Computed values

## AlGa₃P₄ (P4̄3m), cobalt substituting for aluminum, chemically ordered alloy
DFT-r2SCAN results
minimum Co–P interatomic distance in charge state +1: 2.20 Å
Co off-site displacement, q = +1: 0.05 Å
minimum Co–P interatomic distance in charge state 0: 2.24 Å
Co off-site displacement, q = 0: 0.00 Å
minimum Co–P interatomic distance in charge state -1: 2.27 Å
Co off-site displacement, q = -1: 0.00 Å